Calculated properties

Compound, Space group, Case, experiment, Theory, Result
Pt2ZrMg3, #26, "neutral Mg-on-Pt antisite (next to 5 Mg and 4 Zr), 24-atom supercell, elemental reference states", -, PET-OMat-S (machine-learned potential), formation energy 2.98 eV
15R-ZnS, -, "Br dopant on a S site (site 1 of 5), 1 out of 15", "undoped ZnS (zinc-blende, F-43m): band gap = 3.67 eV (298 K, direct, optical absorption)", HSE06, calculated widest gap near the Fermi level 3.080 eV; calculated gap between filled and empty levels 0.000 eV
CuYO3, #62, "(1 0 0) surface, 9.3 Å thick", -, HSE12, ionization energy 7.09 eV
NiMgO3, #148, -, -, r²SCAN, lattice constant a 4.878 Å; lattice constant c 13.52 Å